formula & symmetry & case & method & remark & result \\
\hline
GeBiSbSe$_{4}$ & - & ultrathin sheet & WC & doubtful & ionization energy 4.95 eV \\
MoReTe$_{4}$ & P$\bar{6}$m2 & - & rVV10 & - & formation enthalpy 0.05 eV atom⁻¹ \\
Li$_{2}$SbNbO$_{6}$ & R$\bar{3}$ & +1.5% uniaxial strain along [0001] & DFT-PBE & without LO-TO splitting & maximum zone-center phonon frequency (no LO-TO splitting) 771 cm-1 \\
CsYAg$_{8}$ & C2/m & - & DFT-PBE & - & formation enthalpy 0.03 eV atom⁻¹ \\